Computed values

According to r²SCAN+rVV10, the reaction Hf(NEtMe)4 → C12H31HfN4* + H* (by C-H scission; Hf(NEtMe)4 = tetrakis(ethylmethylamido)hafnium) at a full inhibitor layer of ethanol (bound by EtOH → C2H5O* + ½ H2; 6.7 per nm²), less one molecule per cell, on bare W(110) (1.48 nm² cell) (remark: not checked against measurements; the reference layer relaxed to a lower form) has an E<sub>TS</sub> relative to the separated reactants of 0.96 eV, an activation barrier from the adsorbed state of 1.80 eV, a ΔE<sub>TS</sub>, inhibited minus uninhibited surface, each at its best site of 4.37 eV and a reaction energy to the adsorbed products, relative to the separated reactants of -0.03 eV.
At the ωB97M-V//r²SCAN+rVV10 level, the reaction HfCl4 → HfCl3* + Cl* at a full inhibitor layer of (dimethylamino)trimethylsilane (bound by SiMe3(NMe2) → SiC4H12N* + CH3*; 0.9 per nm²) on clean amorphous Al<sub>2</sub>O<sub>3</sub> (1.11 nm² cell) (remark: not checked against measurements; an unconfirmed saddle; one patch of a glass that a learned potential made) shows an E<sub>TS</sub> relative to the separated reactants of -1.95 eV, an activation barrier from the adsorbed state of 0.82 eV and a ΔE<sub>TS</sub>, inhibited minus uninhibited surface, each at its best site of 0.76 eV.
At the optB88-vdW//r²SCAN+rVV10 level, the reaction HfCp(NMe2)3 → C11H22HfN3* + H* (by C-H scission; HfCp(NMe2)3 = (cyclopentadienyl)tris(dimethylamido)hafnium) at a full inhibitor layer of butanoic acid (bound by nPrCOOH → C4H7O2* + ½ H2; 6.3 per nm²) on bare Ru(0001) surface (1.57 nm² cell) (remark: not checked against measurements; a surface atom is drawn up, over an unknown barrier; from a constrained structure, not a true saddle) shows an E<sub>TS</sub> relative to the separated reactants of 7.24 eV, an activation barrier from the adsorbed state of 8.05 eV and a ΔE<sub>TS</sub>, inhibited minus uninhibited surface, each at its best site of 9.42 eV.
At the HSE06-D3(BJ)//r²SCAN+rVV10 level, the reaction O-[C3H9Si]* + Hf(NO3)4 → O-Hf(NO3)3* + [C3H9Si]NO3 at a full inhibitor layer of (dimethylamino)trimethylsilane (bound by SiMe3(NMe2) + H* → SiC3H9* + C2H7N; 2.8 per nm²) on amorphous SiO<sub>2</sub> surface bearing 4.1 OH groups per nm² (1.45 nm² cell) (remark: not checked against measurements; one patch of a glass that a learned potential made; the slab has a lower form) shows an E<sub>TS</sub> relative to the separated reactants of 1.67 eV, an activation barrier from the adsorbed state of 2.33 eV, a reaction energy to the adsorbed products, relative to the separated reactants of 0.85 eV and a ΔE<sub>rxn</sub> (separated reactants → separated products) of 0.21 eV.
At the rev-vdW-DF2 on r²SCAN+rVV10 geometries level, the reaction Si-CH3 + HF → Si-F + CH4 of one molecule with one Si-CH3 bond in amorphous Si<sub>40</sub>C<sub>44</sub>H<sub>60</sub> (SiC:H, [H] = 42 at.%) (at one 1.88 Å bond picked as typical, with the attacked Si bonded to 4 C, and the leaving C to 3 H and 1 Si at angles of 106°, 108° and 120° to the bond) (remark: barely checked against measurements; the glass is a bond-switching model; probably about 0.2 eV too low, to judge by coupled cluster on molecules) shows an E<sub>TS</sub> (vs. free gas + empty glass) of 1.58 eV and an E<sub>a</sub> (from the molecule's lowest state next to the bond) of 1.85 eV.
At the r²SCAN+rVV10 level, the reaction P-O + H2 → P-H + H-O of one molecule with one P-O bond in BPSG dielectric containing three boron and two phosphorus atoms per 14 silicon atoms (represented by Si<sub>28</sub>B<sub>6</sub>P<sub>4</sub>O<sub>75</sub>) (at one 1.56 Å bond picked as typical, with the attacked P bonded to 4 O, and the leaving O to 1 P and 1 Si at an angle of 147° to the bond) (remark: barely checked against measurements; the glass is a bond-switching model; probably about 0.2 eV too low, to judge by coupled cluster on molecules; the highest of 2 saddles; the H passes by way of another atom; a higher saddle may lie on the way) shows an E<sub>TS</sub> (vs. free gas + empty glass) of 2.18 eV and an E<sub>a</sub> (from the molecule's lowest state next to the bond) of 2.30 eV.
At the r²SCAN+rVV10 level, the reaction Si-N + H2S → Si-SH + H-N of one molecule with one Si-N bond in amorphous SiCN:H with a hydrogen content of 39 at.% (simulation cell Si<sub>36</sub>N<sub>22</sub>C<sub>28</sub>H<sub>54</sub>) (at one 1.71 Å bond picked for a low transition state, with the attacked Si bonded to 4 N, and the leaving N to 1 H and 2 Si at angles of 112° and 127° to the bond) (remark: barely checked against measurements; the glass is a bond-switching model; probably about 0.2 eV too low, to judge by coupled cluster on molecules; the attacked bond doesn't fully break; a higher saddle may lie on the way; the product is barely a minimum) shows an E<sub>TS</sub> (vs. free gas + empty glass) of 0.14 eV and an E<sub>a</sub> (from the molecule's lowest state next to the bond) of 0.55 eV.
At the r²SCAN+rVV10 level, the reaction O-H* + MoCl5 → O-MoCl4* + HCl at a full inhibitor layer of bis(dimethylamino)dimethylsilane (bound by SiMe2(NMe2)2 + H* → SiC4H12N* + C2H7N; 2.3 per nm²) on hydroxylated m-ZrO<sub>2</sub>(-111) surface (4.5 bridging OH/nm²) (1.33 nm² cell) (remark: not checked against measurements; a structure isn't fully relaxed; from a constrained structure, not a true saddle; the reference layer relaxed to a lower form) shows an E<sub>TS</sub> relative to the separated reactants of 2.82 eV, an activation barrier from the adsorbed state of 3.25 eV and a ΔE<sub>TS</sub>, inhibited minus uninhibited surface, each at its best site of 4.91 eV.
At the r²SCAN+rVV10 level, the reaction [C4H9O3P]H* + RuCp2 → [C4H9O3P]Ru(C5H5)* + CpH (RuCp2 = bis(cyclopentadienyl)ruthenium) at a full inhibitor layer of butylphosphonic acid (bound by BuPO3H2 → PC4H10O3* + ½ H2; 5.6 per nm²), less one molecule per cell, on TiN (100), bare (1.78 nm² cell) (remark: not checked against measurements) shows an E<sub>TS</sub> relative to the separated reactants of 2.29 eV, an activation barrier from the adsorbed state of 2.90 eV, a reaction energy to the adsorbed products, relative to the separated reactants of 2.22 eV and a ΔE<sub>rxn</sub> (separated reactants → separated products) of 2.24 eV.
At the r²SCAN+rVV10 level, the reaction B-N + HF → B-F + H-N of one molecule with one B-N bond in Si<sub>28</sub>B<sub>24</sub>N<sub>54</sub>C<sub>8</sub>H<sub>10</sub> model of amorphous SiBCN with 8 at.% hydrogen (lowest found in a search over such bonds) (remark: barely checked against measurements; the glass is a bond-switching model; this glass's gap and easiest reactions may be those of defects; probably about 0.2 eV too low, to judge by coupled cluster on molecules; the molecule may have easier ways to react; the attacked bond doesn't fully break) shows an E<sub>TS</sub> (vs. free gas + empty glass) of -0.62 eV.
At the r²SCAN+rVV10 level, the reaction N-H* + Ru(dmpd)2 → N-Ru(dmpd)* + Hdmpd (Ru(dmpd)2 = bis(2,4-dimethylpentadienyl)ruthenium) at a full inhibitor layer of acetic acid (bound by AcOH + NH2* → C2H3O2* + NH3; 4.3 per nm²) on amorphous Si3N4 with 4.3 NH2 and 4.3 NH per nm² (1.16 nm² cell) (remark: not checked against measurements; a higher saddle may lie on the way; a spectator ligand has slipped on or left its metal; its edge-sharing tetrahedra may be unusually reactive; one patch of a glass that a learned potential made; the slab has a lower form) shows an E<sub>TS</sub> relative to the separated reactants of 2.65 eV, an activation barrier from the adsorbed state of 3.47 eV and a ΔE<sub>TS</sub>, inhibited minus uninhibited surface, each at its best site of 2.37 eV.
At the optB88-vdW//r²SCAN+rVV10 level, the reaction Hf(OiPr)4 → Hf(OiPr)3* + OiPr* (Hf(OiPr)4 = tetraisopropoxohafnium) at a full inhibitor layer of acetylacetone (enol) (bound by Hacac → C5H7O2* + ½ H2; 2.7 per nm²) on bare Cu(111) (1.48 nm² cell) (remark: not checked against measurements; an unconfirmed saddle; the inhibitors move aside, over an unknown barrier) shows an E<sub>TS</sub> relative to the separated reactants of -0.80 eV, an activation barrier from the adsorbed state of 0.45 eV and a ΔE<sub>TS</sub>, inhibited minus uninhibited surface, each at its best site of 0.31 eV.